compound  symmetry  system  functional  result
SrIrF6  R-3, #148  193Ir Mössbauer spectrum  r2SCAN  iridium quadrupole splitting Δ 7.12 mm/s; principal component of the electric field gradient at the iridium site 46.2 ×10²¹ V/m²; Ir-site field-gradient asymmetry parameter 0.00
Hf4AuC2Bi  P-6m2, #187  -  r2SCAN  principal component of the electric field gradient at the gold site -46.1 ×10²¹ V/m²; Au-site field-gradient asymmetry parameter 0.00; magnitude of the Au quadrupole coupling constant 609 MHz; highest nuclear quadrupole resonance frequency of gold 305 MHz; principal component of the electric field gradient at the carbon site 0.02 ×10²¹ V/m²